Simulation summary

Task: estimate the ωB97M-V/C-PCM//B3LYP-D4 result for the aqueous Zr(OH)$_2$F-OZr(OH)$_3$ + OH⁻ reaction (Zr–O cleavage, ZrO$_2$ cluster model) (3 further explicit waters, etchant at 1 mol/L, hydrolysis) (remark: this method missed its lab check; the change with temperature is unreliable; the metal has fewer neighbors than in many solids, so may react far more easily than its film; the metal may hold too few waters; ωB97M-V's barriers on metals are below measured ones; forms with a further bridge, which can be much lower, were left out).
Answer: log10 of the Eyring rate per bond in s⁻¹ (80 °C, 1 mol/L of etchant) 3.3

Q: What does r2SCAN + Boltzmann transport with a constant mean free path give for cubic Nb$_3$Al$_2$N (No. 213) (r2SCAN structure) (remark: this method missed its lab check)?
A: The apparent carrier density from the size of the mean Hall coefficient at 295 K is 0.463 ×10²² cm⁻³ and the Hall mobility at 295 K per nm of mean free path is 3.64 cm²/(V s).

Q: What does HSE06 hybrid DFT give for Ar in an interstitial position in monoclinic gallium oxide?
A: The distance from the Ar atom to its nearest neighbour, O (charge 0) is 2.29 Å.

Task: estimate the r2SCAN+rVV10 result for Sc in place of Hf at the 180° domain wall on (010) in polar orthorhombic (Pca21) HfO2 (with the tetragonal pattern reversed and the polar layers in register, which is locally Pbca, charge -1, defect at (0, 0, 0) of the non-polar parent's cell, one defect per 53 Å² of wall).
Answer: shortest bond of Sc (at its best place at the wall) 2.06 Å, Bader charge of Sc (at its best place at the wall) 2.13 e, shortest bond of Sc (in its preferred domain) 2.05 Å and Bader charge of Sc (in its preferred domain) 2.13 e

Q: What does LAK on r2SCAN geometries give for an In atom (bonded to 6 O; 3.42 Å from the defect) at an O vacancy holding one H (charge +1; as H on metal; the missing O was bonded to 4 In; nearest metals In at 2.2 Å, In at 2.2 Å, In at 2.3 Å, In at 2.3 Å and In at 3.4 Å) in amorphous indium gallium zinc oxide with an atomic ratio of In:Ga:Zn = 10:1:1 (remark: such values missed their lab check, which had only other elements; a learned potential made the glass)?
A: The quadrupole coupling C_Q of ¹¹⁵In is 132 MHz.

Task: estimate the HSE06 hybrid DFT result for hexagonal BaCdGe (No. 194) (r2SCAN structure) (remark: its Fermi surface is small, so slight doping could change this greatly).
Answer: product ρλ of resistivity and mean free path (constant mean free path, along a) 321 ×10⁻¹⁶ Ω m², product ρλ of resistivity and mean free path (constant mean free path, along c) 855 ×10⁻¹⁶ Ω m² and product ρλ of resistivity and mean free path (constant mean free path, from the conductivity's mean over directions) 406 ×10⁻¹⁶ Ω m²

Q: What does DFT (PBEsol) give for tetragonal TaMo$_2$B$_2$ (No. 127) (r2SCAN structure)?
A: The mean Fermi velocity is 5.08 ×10⁵ m/s.

Task: estimate the LAK result for Hf5NiSb3 (P63/mcm) (r2SCAN structure).
Answer: product ρλ of resistivity and mean free path (constant mean free path, along a) 32.0 ×10⁻¹⁶ Ω m², product ρλ of resistivity and mean free path (constant mean free path, along c) 10.4 ×10⁻¹⁶ Ω m² and product ρλ of resistivity and mean free path (constant mean free path, from the conductivity's mean over directions) 18.9 ×10⁻¹⁶ Ω m²

Q: What does HISS give for Ta on Hf's site in monoclinic HfO2 (P21/c) (net spin 0 μB at charge +1 and 1 μB at charge 0) (remark: the host also self-traps holes; such values missed their lab check)?
A: The emission width at 0 K (hole capture at charge 0) is 0.59 eV.

Q: What does a collision-limit estimate on r2SCAN-D4//PBE0-D3(BJ) give for the gas-phase reaction ZrCl3(SH) → ZrCl3 + SH (remark: not checked against measurements)?
A: The log10 of an upper bound on the high-pressure rate constant in s⁻¹ (200 °C) is -22.9, the log10 of an upper bound on the high-pressure rate constant in s⁻¹ (300 °C) is -15.9 and the log10 of an upper bound on the high-pressure rate constant in s⁻¹ (400 °C) is -11.1.

Q: What does transition-state theory on r2SCAN+rVV10 give for the reaction Hf(OtBu)4 → Hf(OtBu)3* + OtBu* (Hf(OtBu)4 = tetrakis(tert-butoxo)hafnium) on Ru (0001), bare (1.57 nm² cell, gas at 10 Pa) (remark: this method missed its lab check on sticking probabilities; a lower path may exist; crowded by its periodic images; the saddle may be that of another motion)?
A: The log10 of the prefactor of the reaction from the adsorbed state in s⁻¹ (250 °C) is 13.6 and the log10 of the rate constant of the reaction from the adsorbed state in s⁻¹ (250 °C) is 9.2.

Q: What does r2SCAN meta-GGA give for H at the coincidence interface of Ru(0001) with N-terminated WC-type TaN(0001) (most stable site, one solute atom per 1.01 nm², matched at 16:13 surface cells, rotated by 13.9°, TaN strained by 2.2% and 2.2%) (remark: an idealized interface, with no sites tried inside the TaN)?
A: The shortest H-Ru distance from the solute is 1.86 Å, the Bader charge of the H solute is -0.19 e and the Voronoi volume of the H solute is 7.4 Å³.